First-principles data

Ba₄MnO₅ (space group Cmcm, No. 63)
functional: r2SCAN+U
ΔHf: -2.68 eV per atom

BaSrTaMoO₆ (space group F4̄3m, No. 216)
functional: r2SCAN
ΔHf: -2.97 eV per atom

LuInN₂ (space group Pmc2₁, No. 26)
functional: HSEsol
ΔHf: -0.87 eV per atom

MgV8O9 (space group P-1)
functional: r2SCAN
ΔHf: -2.30 eV per atom

Cs₃LiCl₄ (space group Amm2, No. 38)
functional: r2SCAN+rVV10
ΔHf: -2.23 eV per atom

U5B2C5 (space group Cmmm)
functional: r2SCAN
ΔHf: -0.37 eV per atom

YAuSCl₂ (space group Pnma, No. 62)
functional: r2SCAN
ΔHf: -1.78 eV per atom

orthorhombic cesium calcium iodide (space group Pnma, No. 62)
functional: r2SCAN+rVV10
ΔHf: -1.84 eV per atom